We ran r²SCAN+rVV10 on hexagonal germanium(IV) oxide and found that its magnetic moment is 0.0 μB per atom. When Mg$_{15}$Os$_6$Sb$_2$H$_{36}$ [Pm] is calculated with r2SCAN, the magnetic moment is 0.0 μB per atom. When ordered Zr$_{0.5}$Ti$_{0.5}$C [R-3m] is calculated with r2SCAN, the magnetic moment is 0.0 μB per atom. We ran r2SCAN on BaScSn [I4/mmm] and found that its magnetic moment is 0.0 μB per atom. We ran r2SCAN on calcium fluorosilicate [R-3, #148] and found that its magnetic moment is 0.0 μB per atom. We ran r2SCAN on TlScO$_2$ [R-3m] and found that its magnetic moment is 0.0 μB per atom. When RaNiSi [P4/nmm] is calculated with r2SCAN, the magnetic moment is 0.0 μB per atom. When chalcopyrite ZnSiSb$_2$ is calculated with r2SCAN, the magnetic moment is 0.0 μB per atom. We ran r²SCAN+rVV10 on YSnI [R-3m] and found that its magnetic moment is 0.0 μB per atom. When NaAlSi [P4/nmm] is calculated with r²SCAN+rVV10, the magnetic moment is 0.0 μB per atom. When CsB4CN3 [P63/mmc] is calculated with r2SCAN, the magnetic moment is 0.0 μB per atom. When Ti$_2$RuPd [Fm-3m] is calculated with r²SCAN+rVV10, the magnetic moment is 0.0 μB per atom.